monoclinic ScTi2Te4 in C2/m, monoclinic | r2SCAN+rVV10 | tellurium 5p occupation number per atom 4.6 | barycentre of the filled part of the Te 5p band referenced to the Fermi energy -3.53 eV
monoclinic Am2AlH7 in C2/c, monoclinic | r2SCAN | americium 6d occupation number per atom 1.7 | occupied Am 6d band centre relative to the VBM -4.97 eV | americium 5f occupation number per atom 6.8 | occupied Am 5f band centre relative to the VBM -0.74 eV | aluminum 3p occupation number per atom 1.7 | occupied Al 3p band centre relative to the VBM -5.98 eV